| compound | symmetry | case | measured | functional | computed band gap [eV] |
|---|---|---|---|---|---|
| cubic double perovskite strontium aluminum tantalate | - | - | - | DD-r²SCANH | 6.0 |
| orthorhombic ordered Sc$_{0.625}$Ga$_{0.375}$N | Immm | in the Sc$_{5}$Al$_{3}$N$_{8}$ lattice | - | HSE | 1.7 |
| monoclinic Nb$_{10}$CoRh | C2/m | -3% isotropic strain within the (100) plane | - | rVV10 | 0.0 |
| In7PAs6 | R3m | -1% uniaxial strain along [11-20] | - | SCAN+rVV10 | 0.0 |
| LiCdPS4 | I-4 | on the lattice of LiCdPSe4 | - | HSE | 3.6 |
| cubic Mg$_{2}$GeSe$_{4}$ | Fd$\bar{3}$m | - | Mg2GeSe4 (orthorhombic, Pnma): band gap 2.02 eV (single crystal) | WC | 0.0 |
| hexagonal Hf$_{2}$Nb$_{2}$Al$_{3}$ | P6/mmm | in the Hf$_{2}$Zr$_{2}$Al$_{3}$ lattice | - | HISS | 0.0 |
| tetragonal BeCuGe$_{2}$As$_{4}$ | I$\bar{4}$2m | - | - | HSE | 0.0 |
| Ca3P2 | P-3m1 | - | - | MGGAC | 1.6 |
| tetragonal Be$_{2}$AgGaSe$_{4}$ | I$\bar{4}$2m | - | - | HSE | 2.7 |
| CuZnBi | F-43m | on the lattice of CuSnBi | - | optB88-vdW | 0.0 |
| orthorhombic Hf$_{3}$Rh$_{6}$ZnGa$_{2}$ | Immm | - | - | GGA-PBEsol | 0.0 |